Simulation summary

formula & space group & system & functional & result \\
\hline
BaHgAsF & P4/nmm & - & DFT-r2SCAN & lattice constant a 4.485 Å; lattice constant c 9.310 Å; density 7.658 g/cm³; mean distance to the nearest neighbour 2.742 Å; shortest distance between two atoms 2.664 Å \\
PtPd$_{5}$Cu$_{6}$ & Cmmm & - & DFT-r2SCAN & lattice constant a 4.218 Å; lattice constant b 12.66 Å; lattice constant c 5.959 Å; density 11.57 g/cm³; mean distance to the nearest neighbour 2.579 Å; shortest distance between two atoms 2.577 Å \\
Sc$_{6}$Ru$_{6}$ZnGa$_{17}$ & Fm$\bar{3}$m & - & DFT-r2SCAN & lattice constant a 12.42 Å \\
NaAuI$_{4}$O$_{12}$ & P1 & Ti substituting for I (site 2 of 4), 1-in-8 replacement & DFT-HSE06 & lattice constant a 5.725 Å; lattice constant b 7.054 Å; lattice constant c 7.834 Å; mean distance from the doped site to its 3 nearest neighbours 1.810 Å; change in volume per atom -3.471 % \\
Nb$_{4}$SiC$_{2}$ & Cmcm & - & DFT-r2SCAN & lattice constant a 3.299 Å; lattice constant b 10.44 Å; lattice constant c 11.09 Å \\
MgPtIn$_{4}$ & I4/mcm & Ni substituting for Pt, 1-in-4 replacement & DFT-r2SCAN & lattice constant a 6.904 Å; lattice constant c 11.03 Å; mean distance from the doped site to its 10 nearest neighbours 2.810 Å; change in volume per atom -1.026 % \\
TiRuNiAl & Pmmm & - & DFT-r2SCAN & lattice constant a 3.094 Å; lattice constant b 4.082 Å; lattice constant c 4.190 Å \\
Si7Ge3Sn4 & P1 & - & DFT-r2SCAN & lattice constant a 4.084 Å; lattice constant b 5.743 Å; lattice constant c 14.94 Å \\